First-principles data

With GGA-PBE, we obtain for Sr2CaWO6 (space group Pmmn) (remark: doubtful: it includes the strain energy of another functional's geometry) a formation energy per atom of -2.8 eV per atom. Calculations on L12-ordered Au3Cu (+2% [001] uniaxial strain) with r²SCAN (remark: without LO-TO splitting) yield a highest-frequency Γ mode without LO–TO splitting of 158 1/cm. With GGA-PBEsol, we obtain for Ni2AuSb (space group Fm-3m) a density ρ of 12.47 g/cm3, an average distance from each atom to its closest neighbor of 2.662 Å, a unit-cell parameter a of 6.148 Å and an average Sb-site bond length (8 nearest neighbors) of 2.662 Å. Calculations on YGaN2 (space group P3m1) with PBEsol+SOC yield an electron effective mass of 0.14 mₑ. Calculations on CuAu-ordered Ga2PAs (space group P-4m2) with GFN1-xTB (tight binding) yield an elastic modulus C44 of 41.55 GPa, an isotropic Poisson ratio (VRH) of 0.273, a HV (empirical estimate) of 5.065 GPa, a speed of sound (longitudinal, polycrystalline) of 4.946 km/s, an aggregate shear-wave velocity VS of 2.763 km/s and a Debye temperature ΘD from the average sound velocity of 321.2 K. With GGA-PBE, we obtain for Sr2HfRuO6 (space group P4/mcc) (ε_biax = +1.2% in the (001) plane) an atomic volume of 13 Å³/atom. Calculations on a sheet of GeBi2Se2Te2 with GGA-PBEsol (remark: doubtful) yield an E_vac − E_VBM of 5.2 eV. Calculations on Cd3SSe2 (space group Immm) with PET-MAD-S 1.6 (machine-learned potential) yield a B0 of 69 GPa. Calculations on ScTaO4 (space group Cmmm) with GGA-PBEsol yield a formation energy per atom of -3.2 eV per atom. With GGA-PBE, we obtain for Ti2NbAl5 (space group Pmm2) an atomic volume of 16 Å³/atom. With rev-vdW-DF2, we obtain for CuBiNF (space group R3m) a density ρ of 8.704 g/cm3, an average distance from each atom to its closest neighbor of 2.345 Å, a unit-cell parameter a of 3.588 Å, a c-axis lattice parameter of 15.69 Å and an average F-site bond length (3 nearest neighbors) of 2.582 Å. With PET-OMat-S (machine-learned potential), we obtain for Ag3In (space group P-3m1) (+2.4% biaxial strain in the (0001) plane) a strain energy of 8.627 meV atom⁻¹ and a mean in-plane stress σ∥ (positive = tensile) of 2.387 GPa. With PBE+D3(BJ), we obtain for WMoSSe3 (space group Cm) (-2.4% biaxial strain in the (100) plane) (remark: doubtful) an electron effective mass of 0.44 mₑ. With MACE-MPA-0 (machine-learned potential), we obtain for RbInClBr (space group P4mm) an atomic volume of 33 Å³/atom. Calculations on Ru2PtCoAl2 (space group P4mm) with SevenNet-0 (machine-learned potential) yield an elastic modulus C44 of 69.07 GPa, an isotropic Poisson ratio (VRH) of 0.399, a speed of sound (longitudinal, polycrystalline) of 4.936 km/s, an aggregate shear-wave velocity VS of 2.028 km/s and a Debye temperature ΘD from the average sound velocity of 287.1 K. Experimentally, unstrained Cu3Sn (phase not stated) has a band gap of 0 eV (a metal, no gap). With r2SCAN+rVV10, we obtain for ε-Cu3Sn (space group Pmmn) (ε_biax = +2.4% in the (001) plane) a calculated VBM–CBM gap of 0.0 eV.